{"compound": "clean molybdenum (110) surface", "system": "MoO2Br2 adsorbed on a full inhibitor layer of acetylacetone (enol) (bound by Hacac → C5H7O2* + ½ H2; 3.3 per nm²), less one molecule per cell,, slab cell with a surface area of 1.54 nm²", "method": "r2SCAN+rVV10", "shortest O–Mo distance between the molecule and the surface (O in the molecule, Mo in the surface) [Å]": 2.07, "elevation of the precursor's Mo above the highest non-hydrogen atom of the undisturbed layer [Å]": -1.4, "net Bader charge of the adsorbed molecule [e]": -2.26}
{"compound": "interstitial C near the interface of SiO2 with the polar 4H-SiC faces, (0001) and (000-1)", "system": "2.2 Å into amorphous SiO2 from interface 2 (C face, (000-1), of 4H-SiC), bonded to 2 O + 1 Si at charge +2 and to 1 O + 2 Si at charge -2", "method": "r2SCAN", "remark": "one site in one model; includes a wider rearrangement of the stack; the same calculation in HSE06 missed its lab check", "spacing of the (q/q−1) and (q+1/q) charge transition levels, U_eff = ε(q/q−1) − ε(q+1/q), at q = +1 [eV]": 0.22, "spacing of the (q/q−1) and (q+1/q) charge transition levels, U_eff = ε(q/q−1) − ε(q+1/q), at q = 0 [eV]": 2.19, "spacing of the (q/q−1) and (q+1/q) charge transition levels, U_eff = ε(q/q−1) − ε(q+1/q), at q = -1 [eV]": 1.02}
{"compound": "the gas-phase dissociation IrO2Br → IrO2 + Br", "method": "PBE0-D3(BJ)//ωB97X-D3(BJ)", "remark": "not checked against measurements", "dissociation energy at 0 K [eV]": 3.05}
{"compound": "polar orthorhombic (Pca21) Hf0.5Zr0.5O2 with Ti on 6.25% of the cation sites", "system": "(001) film at -3% biaxial strain, one quasi-random Hf15Zr15Ti2O64 cell, uniform polarization reversal with the polar and spacer layers swapping roles", "method": "PBEsol", "remark": "not checked against measurements", "transition-state energy for polarization switching, relative to the initial polar state [meV per formula unit]": 66.7, "energy of the switched state relative to the initial state, with the dopant sites unchanged [meV per formula unit]": 0.1, "spontaneous polarization P_s (half the switched charge along c) [μC/cm2]": 65.4}
{"compound": "gaseous SiOF(OH)⁺", "system": "doublet, cation of: fluoro(hydroxo)oxosilicon", "method": "ωB97X-D3(BJ)", "Hirshfeld charge on Si [e]": 1.01, "Hirshfeld charge on the terminal O atom bonded to the central Si [e]": -0.01, "Hirshfeld charge on F [e]": -0.07, "Hirshfeld charge on the OH ligand [e]": 0.08, "Si Hirshfeld spin population": 0.06, "Hirshfeld spin population on the terminal O atom bonded to the central Si": 0.91}
{"compound": "aqueous conversion of [VCl2(OH)(H2O)3] (octahedral, triplet) to [VCl2(OH)(H2O)2] (trigonal bipyramidal, triplet)", "system": "water gained or lost referenced to the liquid", "method": "ωB97M-V/SMD//B3LYP-D4 with no outer waters", "remark": "not checked against measurements", "ΔG° at 25 °C [kJ mol⁻¹]": 14.4}
{"compound": "an isolated pair of neutral C and Rb atoms", "system": "lowest electronic state found, relative to the separate atoms", "method": "scalar-relativistic Hartree-Fock", "remark": "not checked against measurements", "interatomic potential energy U(r) at r = 0.125 Å [eV]": 10433.1, "interatomic potential energy U(r) at r = 0.15 Å [eV]": 7521.6, "interatomic potential energy U(r) at r = 0.2 Å [eV]": 4347.4, "interatomic potential energy U(r) at r = 0.25 Å [eV]": 2809.0, "interatomic potential energy U(r) at r = 0.3 Å [eV]": 1922.2, "interatomic potential energy U(r) at r = 0.35 Å [eV]": 1328.3}
{"compound": "GaN (wurtzite), Lu content 16.7% of cation sites", "system": "(0001) monodomain film, in-plane biaxial strain +2%, a single quasi-random Ga40Lu8N48 configuration", "method": "r2SCAN+rVV10", "remark": "not checked against measurements", "C11 [GPa]": 278, "C12 [GPa]": 115, "C13 [GPa]": 107, "C33 [GPa]": 261, "C44 [GPa]": 88}